Simulation summary

formula; space group; case; theory; remark; result
the reaction TiBr4(g) + 7/3 Al(CH3)3(g) + 7/2 H2(g) → TiAl(s) + 4/3 AlBr3(g) + 7 CH4(g); -; -; ωB97M(2) with measured sublimation enthalpies and rev-vdW-DF2's formation energy of the solid; the same calculation in ωB97M-V missed its lab check; reaction enthalpy at 298 K -4.69 eV
I⁺ fragment ion production via e⁻ + SbCl2I → SbCl2 + I⁺ + 2e⁻ in the gas phase; -; -; B2GP-PLYP-D3(BJ)//ωB97X-D3(BJ); not checked against measurements; thermochemical threshold energy at 0 K 12.44 eV
4H-SiC(0001), with one H on each top Si atom, after adsorbing 8.1 H per nm²; -; removal of one surface atom as CH4(g), 0.98 nm² supercell; HSE06//r²SCAN+rVV10; "not checked against measurements; a rebuilt layer, which a real surface needn't reach; an upper bound; on the hexagonally stacked one of this polytype's two terraces"; removal energy (at the easiest site found, with any ligands taken from the surface) 2.92 eV
aqueous oxidation of the Si-H bond of Si(SiH3)(PH2)(OH)-H (a cluster model of silicon with phosphorus) by H2O2; -; extra explicit H2O: 3, etchant: 1 mol/L, reaction type: multistep oxidation; DLPNO-CCSD(T)/CBS//B3LYP-D4 plus ωB97M-V/SMD solvation; "this method missed its lab check; in ωB97M-V/SMD it lies below a neighboring minimum, so is no barrier from that side"; Gibbs energy of the first transition state relative to the separated reactants (Si-O forms and H transfer, 25 °C) 82.8 kJ/mol
interstitial O in a non-crystalline In-Ga-Zn mixed oxide (In:Ga:Zn = 2:1:2 by moles of metal); -; at a site where it rests at charge 0 as a peroxide ion, with O bonded to Zn at 2.10 Å, In at 2.20 Å, In at 2.21 Å, and O bonded to In at 2.28 Å, In at 2.41 Å, In at 2.51 Å; r²SCAN; "a learned potential made the glass; not checked against measurements, and a related check on crystals missed; one site in one model"; transition level above valence band (0/-2) 0.53 eV
gas-phase reaction Se(NMe2) → Se + NMe2; -; -; PBE0-D3(BJ); not checked against measurements; "bond dissociation enthalpy at 298 K 245.2 kJ/mol; reaction entropy at 298 K and 1 bar 129 J/(mol K)"
Mo(110) + 0.9 F nm⁻² (terrace); -; etch step *MoO + *F → MoOF(g) (the Mo is an adatom, and takes F from the terrace), 1.12 nm² supercell; transition-state theory on RPBE//r²SCAN+rVV10; "not checked against measurements; a higher saddle may lie on the way; the products lie above the transition state"; "log10 of the rate constant of crossing the barrier in s⁻¹ (25 °C) 9.9; log10 of the rate constant of crossing the barrier in s⁻¹ (250 °C) 11.2; log10 of the rate constant of crossing the barrier in s⁻¹ (600 °C) 11.8"
amorphous oxide with a metal composition of In:Ga:Zn = 2:1:3; -; O atom (bonded to 1 In and 3 Zn at 1.92 to 2.27 Å), sample 1, generated by quenching, no defect introduced; LAK on r²SCAN geometries; "such values missed their lab check; a learned potential made the glass"; quadrupole coupling C_Q of ¹⁷O -1.51 MHz
bare a-InGaZnO4; -; "C atom (in C2H5; bonded to 2 H and C, and to Ga of the surface) of reacted AlEt3 (split into C4H10Al (on O) and C2H5 (on Ga)), adsorption density 0.86 nm⁻²"; r²SCAN ΔSCF on r²SCAN+rVV10 geometries; "its lab check passed, but had no case like this; one small patch, and a learned potential made the glass; other products may be lower"; core-level C 1s binding energy (from the vacuum level of the adsorbate-free surface, calibrated to one measured line) 289.73 eV
aqueous conversion of [Ru(C6H12NO4)(H2O)2]²⁺ (octahedral, doublet, ligand bound by 2 alcohol OH, 1 amine N and 1 carboxyl O, protonated at coordinated alcohol O ×2) to [Ru(C6H12NO4)(H2O)3]²⁺ (octahedral, doublet, ligand bound by 1 alcohol OH, 1 amine N and 1 carboxyl O, protonated at alcohol O and coordinated alcohol O); -; "balanced by liquid water; ligand, in any protonation state: bicinate"; ωB97M-V/SMD//B3LYP-D4 with 12 explicit outer waters and a learned potential's vibrations; "not checked against measurements; unsure by about 10 kJ/mol"; standard Gibbs energy change at 25 °C 11.0 kJ/mol
gas-phase reaction between Ga(CH3)3 and atomic H yielding Ga(CH2)(CH3)2 and H2 by abstraction; -; -; transition-state theory with Eckart tunneling on ωB97M-V//ωB97X-D3(BJ); -; "log10 of the reaction probability per collision (100 °C, high-pressure limit) -6.0; log10 of the reaction probability per collision (200 °C, high-pressure limit) -5.2; log10 of the reaction probability per collision (300 °C, high-pressure limit) -4.6; log10 of the reaction probability per collision (400 °C, high-pressure limit) -4.2"
monoclinic (P21/c) HfO2 with Ca on 3.12% of the cation sites and compensating vacancies on 1.56% of the O sites; -; clamped to the polar phase's (001) plane at -1% biaxial strain, in its own lowest orientation, one quasi-random Hf31CaO63 cell; HSE06 on r²SCAN+rVV10 geometries; not checked against measurements; "highest filled level relative to the polar Pca21 film's (aligned at the anions) -0.06 eV; lowest empty level relative to the polar Pca21 film's (aligned at the anions) 0.15 eV"
(0001) face of ruthenium with 0.25 monolayer of atomic oxygen in a (2×2) superstructure on threefold hcp sites; -; reaction Hf(NMe2)4 → Hf(NMe2)3* + NMe2* (dissociative adsorption), 1.01 nm² supercell; transition-state theory on rev-vdW-DF2//r²SCAN+rVV10; "r2SCAN+rVV10 missed its lab check on barriers; crowded by its periodic images"; "log10 of the rate constant of crossing the barrier in s⁻¹ (from the adsorbed state, 100 °C) 10.9; log10 of the rate constant of crossing the barrier in s⁻¹ (from the adsorbed state, 200 °C) 11.4; log10 of the rate constant of crossing the barrier in s⁻¹ (from the adsorbed state, 300 °C) 11.7; log10 of the rate constant of crossing the barrier in s⁻¹ (from the adsorbed state, 400 °C) 11.9"
Cu2Al3; P-3m1; Cu on Al's site, site of multiplicity 2 and symmetry 3m.; RPBE + dilute-defect thermodynamics; not checked against measurements; "effective (Arrhenius) formation energy at 300 °C (stoichiometric crystal) 0.16 eV; effective (Arrhenius) formation energy at 300 °C (0.2 at.% excess Al) 0.18 eV; effective (Arrhenius) formation energy at 300 °C (0.2 at.% excess Cu) 0.15 eV"
substrate-free HfO2 film 12 cation layers thick, cut parallel to the (101) plane of the non-polar Pbcn crystal; -; Miller indices referred to a 4.9 × 5.7 × 5.2 Å cell, clean surface; r²SCAN+rVV10; not checked against measurements; "mean bond length in cation layer 1 (counted from the surface, mean of both faces) 2.075 Å; mean bond length in cation layer 2 (counted from the surface, mean of both faces) 2.094 Å; mean bond length in cation layer 3 (counted from the surface, mean of both faces) 2.072 Å; mean bond length in cation layer 4 (counted from the surface, mean of both faces) 2.080 Å; mean bond length in cation layer 5 (counted from the surface, mean of both faces) 2.080 Å; mean bond length in cation layer 6 (counted from the surface, mean of both faces) 2.081 Å"
W adatom on a free-standing 1H-MoTe2 monolayer with a V_Te2 column vacancy (top and bottom Te of the same column missing); -; -; r²SCAN+rVV10; this method missed its lab check; "binding energy (at its deepest site, against the free atom, positive if bound) 6.06 eV; energy relative to bulk W (at its deepest site) 2.29 eV; energy relative to an adatom on the pristine sheet (at its deepest site) -4.42 eV"
5-atom Ti cluster on bare TiN(111), ending in Ti; -; lowest total energy among the structures sampled, no cluster-surface reaction; RPBE; "the same calculation in r2SCAN+rVV10 missed its lab check; the slab's magnetism may be an artefact"; "energy per atom relative to the bulk metal 0.25 eV; binding energy per atom against free atoms (positive if bound) 4.56 eV; energy to split into adsorbed clusters of 3 and 2 atoms 0.93 eV"
β-Si3N4(0001) with 6.0 OH and 6.0 NH per nm²; -; "reaction O-H* + MoO2Cl2 → O-MoO2Cl* + HCl at a full inhibitor layer of bis(dimethylamino)dimethylsilane (bound by SiMe2(NMe2)2 + H* → SiC4H12N* + C2H7N; 2.0 per nm²), less one molecule per cell,, 1.50 nm² cell, gas at 10 Pa"; transition-state theory on rev-vdW-DF2//r²SCAN+rVV10; "not checked against measurements; the slab has a lower form; with estimated vibrations"; "Arrhenius activation energy of the reaction from the adsorbed state (400 °C) 1.02 eV; log10 of the rate constant of the reaction from the adsorbed state in s⁻¹ (400 °C) 5.6; log10 of the reverse rate constant in s⁻¹ (400 °C) 7.3; Arrhenius activation energy of desorption of the gaseous product (400 °C) 0.47 eV; log10 of the rate constant of desorption of the gaseous product in s⁻¹ (400 °C) 11.3; log10 of the reaction probability per collision (400 °C) -5.9"
gaseous AlH(SiMe3)⁻; -; singlet, anion of: hydrido(trimethylsilyl)aluminium; ωB97X-D3(BJ); -; zero-point energy 3.139 eV
O-vacancy defect near the Hf0.5Zr0.5O2(100) (orthorhombic)/SiO2 (amorphous) interface; -; 1.8 Å into orthorhombic Hf0.5Zr0.5O2 from interface 1, site bonded to 2 Hf + 1 Zr; TASK; "one site in one model; the defect moves or rebonds away from this site; the same calculation in HSE06 missed its lab check"; transition level above valence band of orthorhombic Hf0.5Zr0.5O2 (+2/0) 4.54 eV
amorphous Ga-Zn oxide (Ga:Zn = 5:1); -; "O atom (neighbours Ga at 1.91 Å (which has 5 O), Ga at 1.92 Å (5 O), Zn at 2.02 Å (5 O); 2.94 Å from the defect) at an O vacancy (charge 0; the missing O was bonded to 2 Ga and 2 Zn; nearest metals Ga at 1.5 Å, Ga at 1.7 Å, Zn at 2.5 Å, Zn at 2.6 Å and Ga at 3.3 Å)"; r²SCAN; "such values missed their lab check; a learned potential made the glass"; "quadrupole coupling C_Q of ¹⁷O -2.29 MHz; field-gradient asymmetry η 0.23"
Ti2PbC; P6_3/mmc; -; TASK; not checked against measurements; "Fermi surface area summed over both spins 24.0 Å⁻²; mean Fermi velocity 5.49 ×10⁵ m/s; density of states at the Fermi level 0.502 states/(eV atom)"
fifth intermediate in the aqueous cleavage of the Si-O bond of SiF3-OPO(OH)2 (a cluster model of phosphosilicate glass) by HF2⁻; -; "3 further explicit waters, etchant at 1 mol/L, associative path; at this point: adduct"; ωB97M-V/SMD//B3LYP-D4; -; "Si-O Wiberg bond order (bond to the leaving group) 0.47; intrinsic atomic orbital charge on the central Si 1.99 e; intrinsic atomic orbital charge on the leaving O -0.98 e"
Σ67 (337)[1-10] symmetric tilt grain boundary in fluorite CoSi2; -; -; RPBE; "not checked against measurements; may include another fault beside the boundary; a lower structure may exist; may depend on the cell's size"; grain boundary energy 0.849 J/m²
Ta3B2; P4/mbm; (100) surface orientation, [001] transport direction, no grain boundaries, purely diffuse surface scattering; r²SCAN + a Boltzmann size-effect model; "not checked against measurements; its bulk resistivity comes from a calculation that missed its lab check"; "thin-film resistivity at 295 K (5 nm thick) 16.3 μΩ cm; thin-film resistivity at 295 K (10 nm thick) 11.9 μΩ cm; thin-film resistivity at 295 K (20 nm thick) 9.31 μΩ cm"
O2/Rh(111) adsorption system; -; -; r²SCAN+rVV10//rev-vdW-DF2; "the same calculation in rev-vdW-DF2 missed its lab check on binding energies; some starts fell apart, so it may be short-lived; the slab's lower magnetic state isn't used"; "harmonic free energy of adsorption at 10 Pa (200 °C) -0.49 eV; harmonic free energy of adsorption at 10 Pa (300 °C) -0.24 eV; harmonic free energy of adsorption at 10 Pa (400 °C) 0.00 eV"
amorphous oxide with a metal composition of In:Ga:Zn = 1:3:2; -; "Zn atom (bonded to 4 O; 3.35 Å from the defect) at interstitial H (charge -1; as H on metal; nearest metals Ga at 1.5 Å, Zn at 2.6 Å, Ga at 3.0 Å, Ga at 3.0 Å and Ga at 3.1 Å)"; LAK on r²SCAN geometries; "such values missed their lab check; a learned potential made the glass; usually not the lowest form at this charge"; quadrupole coupling C_Q of ⁶⁷Zn 21.7 MHz
α-cristobalite SiO2(101) surface with 4.9 single silanols/nm²; -; "etch step (*O)2Si(OH)2 + H2O(g) → (*O)Si(OH)3 + *OH (H2O breaking the Si-O back bond; once the site has reacted with 1 H2O), cell area 1.63 nm²"; HSE06-D3(BJ)//r²SCAN+rVV10 with a ωB97M-V cluster correction; not checked against measurements; "adsorption energy before reaction (negative if bound) -0.72 eV; reaction energy (from the separated reactants to the product) -0.16 eV"
C-doped InP (F-43m, 6.1×10²⁰ cm⁻³, 3.12% of P sites substituted); -; periodic impurity array (q = 0), undoped r2SCAN+rVV10 latt. params., w/o SOC; HSE06 on r²SCAN geometries; not checked against measurements; "band velocity relative to the undoped band's (corrected for the array's band folding, at the Fermi surface) 0.98; spectral weight kept by the unfolded band (at the Fermi surface) 99 %; share of the band on C (at the Fermi surface) 2.6 %; share of the band on the replaced atom before doping (at the Fermi surface) 2.3 %"
neutral Rb atom interacting with a neutral Au atom in vacuum; -; energies in the center-of-mass system, collision at zero impact parameter, lowest state found; scalar-relativistic r²SCAN; not checked against measurements; "distance of closest approach (at 1 eV) 2.044 Å; distance of closest approach (at 3 eV) 1.930 Å; distance of closest approach (at 10 eV) 1.719 Å; distance of closest approach (at 30 eV) 1.477 Å; distance of closest approach (at 100 eV) 1.199 Å; distance of closest approach (at 300 eV) 0.958 Å"
gas-phase reaction e + ZnF(OH) → OH⁺ + ZnF + 2e; -; -; ωB97M-V//ωB97X-D3(BJ); not checked against measurements; thermochemical threshold energy at 0 K 17.09 eV
zinc-blende InP; F-43m; Cd on In's site, charge -1, no free-carrier scattering, 1e20 defects/cm³; r²SCAN + T-matrix and Boltzmann transport; this method missed its lab check on dopants that give free carriers; "mean phonon-defect scattering rate from the mass change alone (0.5 THz) 2.3e-05 ns⁻¹; mean phonon-defect scattering rate from the mass change alone (1 THz) 0.00054 ns⁻¹; mean phonon-defect scattering rate from the mass change alone (1.5 THz) 0.0064 ns⁻¹; mean phonon-defect scattering rate from the mass change alone (2 THz) 0.051 ns⁻¹; mean phonon-defect scattering rate from the mass change alone (3 THz) 0.062 ns⁻¹"